gaseous MoO(OSi(NH2)3)(OH)Br2 / ωB97X-D3(BJ) / dipole moment μ: 5.99 D